DFT results

At the r2SCAN+rVV10 level, Ti-site Sb (SbTi) in α2-Ti3Al (1-in-18 replacement) shows a substitution energy of -0.21 eV.
At the DFT-r2SCAN level, AlGa2PAs2 (C2/m) shows a bulk modulus of 87 GPa.